N vacancy near the SiO2/polar-GaN interfaces, depth 3.9 Å in GaN, interface 1 = Ga-polar (0001) GaN meeting SiO2, 4 Ga nearest neighbours by HSE06 (remark: one site in one model; a metastable level; this method missed its lab check) → trap energy ET − Ev in GaN band-edge reference, vertical transition +2 → +1 1.42 eV, E_relax after vertical transition (+2 → +1) 0.95 eV, trap energy ET − Ev in GaN band-edge reference, vertical transition +1 → +2 -0.37 eV, E_relax after vertical transition (+1 → +2) 0.84 eV, mass-weighted distortion ΔQ (+2/+1) 3.9 amu^½ Å
clean C54-TiSi2(001), Si atom (bonded to 2 H and 2 I) of intact adsorbed SiH2I2, surface coverage 0.64 nm⁻² by PBEsol ΔSCF on r²SCAN+rVV10 geometries (remark: its lab check passed, but had no case like this; the thin slab distorts; the surface is metastable, as it has a lower form; at best metastable, as a reacted form is lower) → EB(Si 2p3/2) (EF = 0, calibrated to one experimental line) 101.07 eV, Si 2p3/2 CLS relative to the substrate component 1.91 eV
clean (110) facet of Mo, reaction Mo(PhEt)2 → C16H19Mo* + H* (by C-H scission; Mo(PhEt)2 = bis(ethylbenzene)molybdenum) at a full inhibitor layer of aniline (bound by aniline → C6H6N* + ½ H2; 2.6 per nm²), less one molecule per cell,, A = 1.54 nm², P = 10 Pa by transition-state theory on rev-vdW-DF2//r²SCAN+rVV10 (remark: not checked against measurements; a spectator ligand has slipped on or left its metal; a structure isn't fully relaxed; with estimated vibrations) → log10 of the site-normalised net rate (s⁻¹) at 150 °C, parallel reactions not considered 4.2, log10 of the site-normalised net rate (s⁻¹) at 250 °C, parallel reactions not considered 4.1, log10 of the site-normalised net rate (s⁻¹) at 350 °C, parallel reactions not considered 4.1
F occupying the oxygen site in a-InGaZnO4, O site originally coordinated by two Ga (1.85, 1.86 Å) and one Zn (2.11 Å), Fermi level at the CBM, referenced to ½F2 and ½O2 by HISS (remark: a learned potential made the glass; not checked against measurements; one site in one model; includes a lasting rearrangement of the glass) → ΔEf (charge -1) -1.42 eV
gaseous GaH(NMe2), name: (dimethylamido)hydridogallium by ωB97X-D3(BJ) → ZPE 2.401 eV
SiGe (F-43m) at a substitutional P doping level of 2.2×10²⁰ cm⁻³ (Ge-site dopant fraction x = 0.926%), ordered alloy, neutral dopants in a periodic supercell, undoped r2SCAN lattice parameters, without SOC by TASK on r²SCAN geometries (remark: not checked against measurements) → shift of the valence band maximum on doping, referenced to the host atomic cores -0.019 eV, fraction of spectral weight preserved at the valence band edge 99 %, P character of the VBM 0.3 %, dopant-induced CB edge shift (host-core reference) -0.036 eV, band-unfolding weight of the CBM state 98 %, projection of the CBM state onto P 1.5 %
zinc-blende aluminum phosphide, Al-site Cr (Cr_Al) by r²SCAN → number of singly occupied orbitals in the +1 charge state 2, number of singly occupied orbitals in the 0 charge state 3, number of singly occupied orbitals in the -1 charge state 4, μ_Cr in the PAW sphere at defect charge state q = +1 2.31 μ_B, μ_Cr in the PAW sphere at defect charge state q = 0 2.78 μ_B, μ_Cr in the PAW sphere at defect charge state q = -1 3.17 μ_B
Ta(N(CH3)2)4(NH3) adsorbed on N-terminated ε-TaN(10-11) by RPBE//rev-vdW-DF2 (remark: the same calculation in rev-vdW-DF2 missed its lab check; some starts fell apart, so it may be short-lived) → formation energy (reference phases: Ta(s), CH4(g), NH3(g), H2(g)) 8.85 eV
Mo substituting for one Cu atom in the first layer of the Cu(100) surface by rev-vdW-DF2 (remark: this method missed its lab check on pure metals; magnetic, but relaxed without spin) → E_sub (Mo replacing Cu, solid Mo and Cu as references) 2.60 eV, solute segregation energy (zero at the corresponding site 5.4 Å deep, negative where this site is more stable) 0.89 eV
RuCl4/AlH3(N(CH3)3) thermal ALD process for Ru on Ru(0001), doses: 10 Pa for 2 s then 100 Pa for 10 s, with 5 s purges by a mean-field microkinetic model on r²SCAN+rVV10//rev-vdW-DF2 (worse than guessing on published processes) (remark: this model missed its lab check; the precursor may be bound too weakly, as this method favours another spin; saturation is unsure, as dense layers rebuild the surface; no growth of Ru, with solid C favoured; that may be false, as this functional puts deposition too far uphill; the co-reactant alone keeps depositing its own metal; a gap in growth may be false, as a full layer can jam in the model) → net growth per cycle (GPC) of Ru at 200 °C 0.00 atoms/nm²
Cl segregated at the Σ3 (111)[1-10] symmetric tilt grain boundary in fcc Rh, 1 solute atom per 0.75 nm² by r²SCAN (remark: not checked against measurements; the host has moments that may be an artifact) → surface binding energy of the solute relative to a substitutional site in bulk Rh, negative for binding, at the most stable site on either fracture surface -4.99 eV
a free-standing (111) film of 5 cation layers cut from cubic (fluorite, Fm-3m) CeO2, with 7 H2O taken up on each face per 51 Å² cell by LDA on r²SCAN+rVV10 geometries (remark: not checked against measurements; some molecules are loosely bound and turn easily; sensitive to the arrangement of H) → size of the vacuum-level shift from one face to the other 0.00 eV
Ga2O3 with an amorphous structure, H atom (nearest O at 1.005 and 2.96 Å; its O has Ga at 1.89 Å (which has 4 O), Ga at 2.05 Å (5 O)) at interstitial H (charge 0; as a hydroxyl; nearest metals Ga at 2.1 Å, Ga at 2.4 Å, Ga at 2.6 Å, Ga at 2.9 Å and Ga at 3.4 Å) by HSE06 on r²SCAN geometries (remark: not checked against measurements; a learned potential made the glass; this form is never the stable one in HSE06) → isotropic hyperfine coupling a_iso(¹H) -10.9 MHz, smallest-magnitude eigenvalue of the ¹H hyperfine matrix -40.4 MHz, ¹H hyperfine interaction along the principal axis of second-strongest coupling -41.1 MHz, principal hyperfine parameter Aii of ¹H (largest in magnitude) 48.7 MHz
the gas-phase silylation WBr5 + Si2H6 → W(SiH3)Br4 + SiH3Br by transition-state theory with Eckart tunneling on PW6B95-D3(BJ)//ωB97X-D3(BJ) (remark: not checked against measurements; strong spin-orbit coupling is left out) → log₁₀ of the second-order rate constant (cm³ molecule⁻¹ s⁻¹) in the infinite-pressure limit at 100 °C -28.7, log₁₀ of the second-order rate constant (cm³ molecule⁻¹ s⁻¹) in the infinite-pressure limit at 200 °C -26.0, log₁₀ of the second-order rate constant (cm³ molecule⁻¹ s⁻¹) in the infinite-pressure limit at 300 °C -24.2, log₁₀ of the second-order rate constant (cm³ molecule⁻¹ s⁻¹) in the infinite-pressure limit at 400 °C -22.9
gaseous Ta(NtBu)(NMe2)3, name: (tert-butylimido)tris(dimethylamido)tantalum by B2GP-PLYP-D3(BJ)//ωB97X-D3(BJ) (remark: not checked against measurements; the ion is at best metastable) → adiabatic electron affinity -0.55 eV, first VDE of the corresponding monoanion 0.43 eV
Cu–Tc pair (neutral atoms, isolated), pair energy minus the sum of the isolated-atom energies, lowest state found by scalar-relativistic CCSD(T) (remark: not checked against measurements) → interatomic potential at 0.3 Å 7974.9 eV, interatomic potential at 0.35 Å 5363.5 eV, interatomic potential at 0.4 Å 3714.7 eV, interatomic potential at 0.45 Å 2650.0 eV, interatomic potential at 0.5 Å 1948.7 eV, interatomic potential at 0.6 Å 1037.7 eV